Q: What does Stillinger-Weber (force field) give for Zn2Hg2SSeTe2 (Pmm2, no. 25)?
A: The enthalpy of mixing ΔH_mix from the P-4m2 end members Zn4SSeTe2 and Hg4SSeTe2 is 5.901 meV per atom.

Q: What does PBEsol give for Zr4N3O (Cmmm, no. 65)?
A: The ΔEf is -2.11 eV/atom.